| compound | space group | theory | remark | Pugh's ratio B/G | longitudinal wave velocity [km s⁻¹] | transverse elastic wave velocity v<sub>t</sub> [km s⁻¹] | average sound speed v<sub>avg</sub> [km s⁻¹] | θ<sub>Debye</sub> [K] | κ<sub>L</sub>,min [W/m·K] |
|---|---|---|---|---|---|---|---|---|---|
| Cu3TaTeSe2S | Cm | DFT (r2SCAN) | - | 1.54 | 3.43 | 2.03 | 2.25 | 235 | 0.51 |
| Pt<sub>6</sub>RhFe<sub>2</sub> | C2/m, monoclinic | DFT (r2SCAN) | metallic, and in good metals electrons carry most of the heat | 2.74 | 4.54 | 2.25 | 2.52 | 307 | 0.84 |
| RhLa<sub>2</sub>CaO<sub>6</sub> | P2<sub>1</sub>/c, monoclinic | DFT (r2SCAN) | - | 2.53 | 6.03 | 3.07 | 3.44 | 428 | 1.2 |
| AgZnF6 | P-31c | DFT (r2SCAN) | - | 1.68 | 4.02 | 2.32 | 2.57 | 330 | 0.90 |
| ZnNiCa | C2/m, monoclinic | DFT (r2SCAN) | metallic, and in good metals electrons carry most of the heat | 2.20 | 4.35 | 2.31 | 2.58 | 286 | 0.69 |
| SmOF | R-3m, rhombohedral | DFT (r2SCAN) | - | 2.13 | 5.63 | 3.03 | 3.38 | 416 | 1.1 |
| NdOF | Pnma, orthorhombic | DFT (r2SCAN) | - | 2.70 | 5.21 | 2.60 | 2.91 | 361 | 1.0 |
| In<sub>4</sub>Pd<sub>2</sub>Y<sub>3</sub> | P-6, hexagonal | DFT (r2SCAN) | metallic, and in good metals electrons carry most of the heat | 2.24 | 4.19 | 2.22 | 2.48 | 260 | 0.60 |
| C<sub>3</sub>H<sub>7</sub>O<sub>2</sub>N | P-1, triclinic | r2SCAN+rVV10 | - | 2.31 | 3.68 | 1.93 | 2.16 | 312 | 0.99 |
| BiPdNd | F-43m, cubic | r2SCAN+rVV10 | - | 2.06 | 3.79 | 2.06 | 2.30 | 231 | 0.50 |
| N<sub>4</sub>H<sub>14</sub>S<sub>2</sub>O<sub>8</sub> | P-1, triclinic | r2SCAN+rVV10 | - | 2.25 | 4.78 | 2.52 | 2.82 | 422 | 1.4 |
| ZnSrGe | P6<sub>3</sub>/mmc, hexagonal | DFT (r2SCAN) | metallic, and in good metals electrons carry most of the heat | 1.25 | 4.57 | 2.84 | 3.13 | 321 | 0.68 |